Simulation summary

1. HfZrO4 (P21, no. 4), Cd-for-Hf substitution (CdHf), ordered alloy: DD-RSH-CAM dNN(Cd–O) at q = 0 2.13 Å, displacement of Cd from the lattice site in charge state 0 0.10 Å, dNN(Cd–O) at q = -2 2.15 Å, displacement of Cd from the lattice site in charge state -2 0.08 Å